| Compound | Symmetry | Case | Method | Remark | Result |
|---|---|---|---|---|---|
| 3C-silicon carbide | - | Nb substituting for C (Nb_{C}), charge state +1, off-center Nb, free-carrier scattering neglected, defect concentration 1×10²⁰ cm⁻³ | PBEsol (partly with r²SCAN force constants) + T-matrix and Boltzmann transport | the same calculation in r2SCAN missed its lab check on dopants that give free carriers; the defect's scattering is probably a little low; from a small supercell, whose images affect the defect strongly | mean phonon-defect scattering rate (2 THz) 1.8 ns⁻¹; mean phonon-defect scattering rate (3 THz) 33 ns⁻¹; mean phonon-defect scattering rate (4 THz) 480 ns⁻¹; mean phonon-defect scattering rate (6 THz) 120 ns⁻¹; mean phonon-defect scattering rate (8 THz) 200 ns⁻¹; mean phonon-defect scattering rate (12 THz) 170 ns⁻¹ |
| AlSb | F-43m | Sn on Al's site, charge +1, no free-carrier scattering, 1e20 defects/cm³ | r²SCAN + T-matrix and Boltzmann transport | this method missed its lab check on dopants that give free carriers; the defect's scattering is probably a little low | mean phonon-defect scattering rate (0.5 THz) 0.047 ns⁻¹; mean phonon-defect scattering rate (1 THz) 1.4 ns⁻¹; mean phonon-defect scattering rate (1.5 THz) 41 ns⁻¹; mean phonon-defect scattering rate (2 THz) 47 ns⁻¹; mean phonon-defect scattering rate (3 THz) 22 ns⁻¹ |
| zinc-blende InAs | F-43m | Zn on In's site, charge -1, no free-carrier scattering, 1e20 defects/cm³ | PBEsol (partly with r²SCAN force constants) + T-matrix and Boltzmann transport | the same calculation in r2SCAN missed its lab check on dopants that give free carriers; the defect's scattering is probably a little low; the change in the bonds probably reaches beyond the atoms calculated; the host's gap nearly or wholly closes in this functional | mean phonon-defect scattering rate (0.5 THz) 0.027 ns⁻¹; mean phonon-defect scattering rate (1 THz) 0.96 ns⁻¹; mean phonon-defect scattering rate (1.5 THz) 23 ns⁻¹; mean phonon-defect scattering rate (2 THz) 17 ns⁻¹ |
| wurtzite aluminum nitride | P6₃mc, no. 186 | P substituting for Al (P_{Al}), charge state -2, off-center P, free-carrier scattering neglected, defect concentration 1×10²⁰ cm⁻³ | HSE06 (partly with r²SCAN force constants) + T-matrix and Boltzmann transport | the same calculation in r2SCAN missed its lab check on dopants that give free carriers; the defect's scattering is probably a little low | mean phonon-defect scattering rate (2 THz) 7.2 ns⁻¹; mean phonon-defect scattering rate (3 THz) 240 ns⁻¹; mean phonon-defect scattering rate (4 THz) 85 ns⁻¹; mean phonon-defect scattering rate (6 THz) 170 ns⁻¹; mean phonon-defect scattering rate (8 THz) 200 ns⁻¹; mean phonon-defect scattering rate (12 THz) 180 ns⁻¹ |
| zinc-blende gallium(III) arsenide | - | Ge substituting for Ga (Ge_{Ga}), q = +1, defect density 1×10²⁰ cm⁻³, without phonon-carrier scattering | HSE06 (partly with r²SCAN force constants) + T-matrix and Boltzmann transport | the same calculation in r2SCAN missed its lab check on dopants that give free carriers; the defect's scattering is probably a little low | mean phonon-defect scattering rate (0.5 THz) 0.00094 ns⁻¹; mean phonon-defect scattering rate (1 THz) 0.017 ns⁻¹; mean phonon-defect scattering rate (1.5 THz) 0.14 ns⁻¹; mean phonon-defect scattering rate (2 THz) 1.9 ns⁻¹; mean phonon-defect scattering rate (3 THz) 5.7 ns⁻¹; mean phonon-defect scattering rate (4 THz) 0.82 ns⁻¹ |
| C | Fd-3m | interstitial Mg, charge +2, no free-carrier scattering, 1e20 defects/cm³ | r²SCAN + T-matrix and Boltzmann transport | this method missed its lab check on dopants that give free carriers | mean phonon-defect scattering rate (4 THz) 1.4 ns⁻¹; mean phonon-defect scattering rate (6 THz) 9.7 ns⁻¹; mean phonon-defect scattering rate (8 THz) 55 ns⁻¹; mean phonon-defect scattering rate (12 THz) 380 ns⁻¹; mean phonon-defect scattering rate (16 THz) 170 ns⁻¹; mean phonon-defect scattering rate (24 THz) 250 ns⁻¹ |
| wurtzite GaN | P63mc | Pt on Ga's site, neutral, 3 unpaired electrons, 1e20 defects/cm³ | r²SCAN + T-matrix and Boltzmann transport | this method missed its lab check; leaves out scattering by the defect's spin or reorientation | mean phonon-defect scattering rate (1 THz) 0.34 ns⁻¹; mean phonon-defect scattering rate (1.5 THz) 4.8 ns⁻¹; mean phonon-defect scattering rate (2 THz) 230 ns⁻¹; mean phonon-defect scattering rate (3 THz) 41 ns⁻¹; mean phonon-defect scattering rate (4 THz) 33 ns⁻¹; mean phonon-defect scattering rate (6 THz) 52 ns⁻¹ |
| zinc-blende AlP | F-43m | Cl on P's site, charge +2, no free-carrier scattering, 1e20 defects/cm³ | PBEsol (partly with r²SCAN force constants) + T-matrix and Boltzmann transport | the same calculation in r2SCAN missed its lab check on dopants that give free carriers; the defect's scattering is probably a little low | mean phonon-defect scattering rate (1 THz) 0.34 ns⁻¹; mean phonon-defect scattering rate (1.5 THz) 2.2 ns⁻¹; mean phonon-defect scattering rate (2 THz) 12 ns⁻¹; mean phonon-defect scattering rate (3 THz) 94 ns⁻¹; mean phonon-defect scattering rate (4 THz) 35 ns⁻¹; mean phonon-defect scattering rate (6 THz) 50 ns⁻¹ |
| diamond-cubic germanium | Fd-3m, no. 227 | S substitutional (S_{Ge}), neutral charge state, defect density 1×10²⁰ cm⁻³ | r²SCAN + T-matrix and Boltzmann transport | this method missed its lab check; rough, as its electronic state depends on the k-points; sensitive to a small gap between the defect's levels | mean phonon-defect scattering rate (0.5 THz) 0.19 ns⁻¹; mean phonon-defect scattering rate (1 THz) 4.0 ns⁻¹; mean phonon-defect scattering rate (1.5 THz) 35 ns⁻¹; mean phonon-defect scattering rate (2 THz) 80 ns⁻¹; mean phonon-defect scattering rate (3 THz) 36 ns⁻¹; mean phonon-defect scattering rate (4 THz) 26 ns⁻¹ |
| cubic BAs | F-43m | N on As's site, neutral, 1e20 defects/cm³ | HSE06 (partly with r²SCAN force constants) + T-matrix and Boltzmann transport | the same calculation in r2SCAN missed its lab check | mean phonon-defect scattering rate (1.5 THz) 0.14 ns⁻¹; mean phonon-defect scattering rate (2 THz) 0.40 ns⁻¹; mean phonon-defect scattering rate (3 THz) 1.8 ns⁻¹; mean phonon-defect scattering rate (4 THz) 6.8 ns⁻¹; mean phonon-defect scattering rate (6 THz) 46 ns⁻¹; mean phonon-defect scattering rate (8 THz) 74 ns⁻¹ |
| beta-gallium(III) oxide | - | F substituting for O (F_{O}), 3-fold O site, two of its bonds to octahedral Ga, q = +1, without phonon-carrier scattering, defect density 1e20 cm⁻³ | r²SCAN + T-matrix and Boltzmann transport | this method missed its lab check on dopants that give free carriers; the defect's scattering is probably a little low; the longest shear waves are probably too slow | mean phonon-defect scattering rate (1 THz) 0.074 ns⁻¹ |
| rutile stannic oxide | P4₂/mnm, no. 136 | Al substituting for Sn (Al_{Sn}), q = -1, defect density 1×10²⁰ cm⁻³, without phonon-carrier scattering | HSE06 (partly with r²SCAN force constants) + T-matrix and Boltzmann transport | the same calculation in r2SCAN missed its lab check on dopants that give free carriers; the defect's scattering is probably a little low | mean phonon-defect scattering rate (1.5 THz) 0.89 ns⁻¹; mean phonon-defect scattering rate (2 THz) 2.7 ns⁻¹; mean phonon-defect scattering rate (3 THz) 14 ns⁻¹; mean phonon-defect scattering rate (4 THz) 41 ns⁻¹; mean phonon-defect scattering rate (6 THz) 80 ns⁻¹; mean phonon-defect scattering rate (8 THz) 81 ns⁻¹ |
| indium gallium zinc oxide | R3m, no. 160 | La substituting for Ga (La_{Ga}), ordered model, charge q = 0, n_def = 1×10²⁰ cm⁻³ | PBEsol (partly with r²SCAN force constants) + T-matrix and Boltzmann transport | the same calculation in r2SCAN missed its lab check; the real, disordered material conducts heat much less well | mean phonon-defect scattering rate (0.5 THz) 0.024 ns⁻¹; mean phonon-defect scattering rate (1 THz) 0.60 ns⁻¹; mean phonon-defect scattering rate (1.5 THz) 8.1 ns⁻¹; mean phonon-defect scattering rate (2 THz) 190 ns⁻¹; mean phonon-defect scattering rate (3 THz) 55 ns⁻¹; mean phonon-defect scattering rate (4 THz) 46 ns⁻¹ |
| zinc-blende indium(III) phosphide | F-43m, no. 216 | vacancy on the P sublattice, q = +1, defect density 1×10²⁰ cm⁻³, without phonon-carrier scattering | r²SCAN + T-matrix and Boltzmann transport | this method missed its lab check on dopants that give free carriers; the defect's scattering is probably a little low; a lower structure may have been missed; this charge state may not be the stable one | mean phonon-defect scattering rate (0.5 THz) 0.47 ns⁻¹; mean phonon-defect scattering rate (1 THz) 140 ns⁻¹; mean phonon-defect scattering rate (1.5 THz) 44 ns⁻¹; mean phonon-defect scattering rate (2 THz) 56 ns⁻¹; mean phonon-defect scattering rate (3 THz) 83 ns⁻¹ |
| zinc-blende aluminum arsenide | - | Fe substituting for Al (Fe_{Al}), charge q = 0, 2S = 5, n_def = 1×10²⁰ cm⁻³ | HSE06 (partly with r²SCAN force constants) + T-matrix and Boltzmann transport | the same calculation in r2SCAN missed its lab check; leaves out scattering by the defect's spin or reorientation | mean phonon-defect scattering rate (0.5 THz) 0.015 ns⁻¹; mean phonon-defect scattering rate (1 THz) 0.27 ns⁻¹; mean phonon-defect scattering rate (1.5 THz) 1.8 ns⁻¹; mean phonon-defect scattering rate (2 THz) 9.8 ns⁻¹; mean phonon-defect scattering rate (3 THz) 42 ns⁻¹; mean phonon-defect scattering rate (4 THz) 38 ns⁻¹ |
| zinc-blende GeSi | F-43m | Ga on Si's site, ordered model, charge -1, no free-carrier scattering, 1e20 defects/cm³ | HSE06 (partly with r²SCAN force constants) + T-matrix and Boltzmann transport | the same calculation in r2SCAN missed its lab check on dopants that give free carriers; the real, disordered material conducts heat much less well | mean phonon-defect scattering rate (0.5 THz) 0.0049 ns⁻¹; mean phonon-defect scattering rate (1 THz) 0.094 ns⁻¹; mean phonon-defect scattering rate (1.5 THz) 0.73 ns⁻¹; mean phonon-defect scattering rate (2 THz) 6.3 ns⁻¹; mean phonon-defect scattering rate (3 THz) 63 ns⁻¹; mean phonon-defect scattering rate (4 THz) 33 ns⁻¹ |